First-principles data

Within PBEsol+SOC, substitutional Cu on the Pb site in PbZrO3 in #74 (1 in 8) (remark: doubtful: the moment doesn't fit the electron count, so bands are partly filled on this k-mesh) is found to have a net μ_spin per cell of 0.751 Bohr magnetons, a highest spin moment of any atom of 0.390 Bohr magnetons and a largest single-atom μ_orb (magnitude) of 0.024 Bohr magnetons. The (110) surface of TiIrCuAl in #216 (4.3 Å film) was studied in vdW-DF-cx, where its DOS within ~0.2 eV of EF equals 1.259 states/eV per atom. The (100) surface of Nb8Ir in #139 (19.4 Å film) was studied in MS1 (remark: doubtful: it includes the strain energy of another functional's geometry), where its surface formation energy equals 2.87 J/m². Within hybrid DFT (HSE06), the (11-20) surface of MgCrF6 in #149 (9.6 Å film) is found to have a highest spin moment of any atom of 1.798 Bohr magnetons. Within SevenNet-0 (machine-learned potential), ZrAuCu2Ni2 in #44 is found to have a bulk elastic modulus of 154 GPa. Hf8SbAs3 in Amm2 was studied in DFT (r2SCAN), where its formation energy equals -0.69 eV atom⁻¹. Within r²SCAN+D3(BJ)-ATM, a neutral O vacancy (2-fold site) in La2Zr2O5Te2 in I4/mmm (33-atom cell, from the pure elements) is found to have an E_form of 6.75 eV. Substitutional Sn on the Ga site in Sc3RuGa2Al3 in #157 (1 in 6) was studied in optB88-vdW, where its DOS within ~0.4 eV of EF equals 0.512 states/eV per atom. A neutral Cu interstitial in Ca2IrCuN in P4/mmm (30-atom cell, from the pure elements) was studied in DFT (r2SCAN), where its E_form equals 1.00 eV. Within DFT (r2SCAN), Cd substituting for Ag in CaAgZnSi2 in I-4m2 (1 in 5) is found to have a cell parameter a of 4.208 angstrom, a c-axis length of 10.52 angstrom, an average nearest-neighbor distance at the 4-coordinate dopant site of 2.614 angstrom and a lattice volume change on a per-atom basis of 1.237 %. A (100) slab of LaCoNiP2 (about 8 Å thick, with Sc for the outermost La) was studied in hybrid DFT (HSE06), where its calculated bandgap energy equals 0.00 eV. The (11-20) surface of MgCd3STe3 in P3m1 (11.1 Å film) was studied in optB86b-vdW, where its conduction band minimum below the vacuum level equals 3.96 eV. Within DFT (r2SCAN), a (110) slab of Co3Pt2Al (about 8 Å thick ({110} on the underlying tetragonal axes)) is found to have a workfunction of 4.72 eV. Ta2Mo3Fe in #166 was studied in DFT (PBEsol), where its calculated bandgap energy equals 0.00 eV. Within DFT (r2SCAN), SrLaZn2Si2 in #164 is found to have a DOS within ~0.2 eV of EF of 0.368 states/eV per atom. A neutral Li monovacancy in Li2HgSiSe4 in #121 (32-atom cell, from the pure elements) was studied in DFT (PBEsol), where its E_form equals 2.98 eV. Within DFT (PBEsol), substitutional Bi on the Mg site in α-PbO2-type MgF2 (1 in 8) is found to have a substitution energy E_sub of 6.91 eV. Within DFT (r2SCAN), Pb substituting for Ta in Ta2NbN3 in P63/mmc (1 in 16) is found to have a DOS within ~0.4 eV of EF of 0.262 states/eV per atom. Within hybrid DFT (HSE06), substitutional Al on the In site (site 2 of 4) in In4NAs3 in #4 (1 in 16) is found to have a calculated highest occupied to lowest unoccupied eigenvalue gap of 0.037 eV. The (100) surface of ZrInTe in #139 (8.0 Å film) was studied in GAM (remark: doubtful), where its DOS within ~0.2 eV of EF equals 0.783 states/eV per atom. The (001) surface of HfTiGe in I4/mmm (14.7 Å film) was studied in PBEsol+DMFT, where its largest screened d-shell local moment in the paramagnetic phase equals 0.287 Bohr magnetons, its max. instantaneous d moment equals 1.651 Bohr magnetons and its effective mass enhancement equals 1.202. Substitutional Cl on the O site (site 1 of 2) in Sr2AlNbO6 in #87 (1 in 24) was studied in hybrid DFT (HSE06), where its calculated largest energy gap near the Fermi level equals 4.356 eV and its calculated highest occupied to lowest unoccupied eigenvalue gap equals 0.000 eV. MgHgZnTe3 in Cm was studied in SevenNet-0 (machine-learned potential), where its lowest optical-branch frequency at the BZ center (negative for an imaginary mode) equals 31.92 cm-1. In the lab, Fe (α (bcc), Im-3m) shows a mean surface energy of 2.2 J/m². The (111) surface of Fe in Fm-3m (9.8 Å film) was studied in DFT (r2SCAN) (remark: doubtful), where its surface formation energy equals 2.44 J/m². Neutral In on the Ga site (site 2 of 7) in InGa7As8 in #6 (32-atom cell) was studied in DFT (LDA), where its calculated highest occupied to lowest unoccupied eigenvalue gap equals 0.064 eV. The (100) surface of BaAuIn2Ge in #107 (7.0 Å film) was studied in hybrid DFT (HSE06), where its calculated bandgap energy equals 0.00 eV. Within MVS, the (100) surface of SrMg2PtGa in #107 (4.4 Å film) is found to have a workfunction of 2.67 eV. Within DFT (PBEsol), NbV2Mo in P4/mmm is found to have a lowest optical-branch frequency at the BZ center (negative for an imaginary mode) of 121.9 cm-1. Cu2CoIrS4 in Pm was studied in DFT (PBEsol), where its reciprocal of the direction-averaged inverse hole effective mass equals 1.088 m0, its arithmetic mean of the Voigt and Reuss shear moduli equals 30.82 GPa, its modulus of elasticity (Hill average) equals 85.08 GPa, its maximum zone-centre vibrational frequency of the computational cell equals 442.6 cm-1, its ΔE_mix vs. P21/m CuIrS2 and P21/m CuCoS2 equals 13.43 meV per atom and its Poisson's ratio (Voigt–Reuss–Hill average) equals 0.380. Pd substituting for Au in AuAg2 in Fddd (1 in 8) was studied in DFT (r2SCAN), where its cell parameter a equals 5.854 angstrom, its length of lattice vector b equals 5.852 angstrom, its c-axis length equals 24.15 angstrom, its average nearest-neighbor distance at the 12-coordinate dopant site equals 2.884 angstrom and its lattice volume change on a per-atom basis equals -0.780 %. Within optPBE-vdW, TiIrZn2 in #216 (remark: doubtful: it includes the strain energy of another functional's geometry) is found to have a formation energy of -0.40 eV atom⁻¹. Within WC, a neutral Se vacancy in Ga3Se4 in P-43m (28-atom cell) is found to have a DOS within ~0.4 eV of EF of 0.061 states/eV per atom.